DFT results

[r2SCAN+SOC] PtPdAuBi intermetallic (F-43m), Pb-for-Bi substitution, substituted fraction x = 1/8: energy of substitution = -0.31 eV
[r2SCAN] Zr4NiGa intermetallic (P4/mcc), (101) slab, 6.1 Å thick: mean nearest-neighbor separation = 2.658 Å, film thickness (nucleus to nucleus) = 4.707 Å, shortest interatomic distance = 2.521 Å